Formula, Symmetry, Method, Volume per atom [Å^3/atom]
tetragonal AsB₂P, No. 122, PET-OMat-S (machine-learned potential), 12.8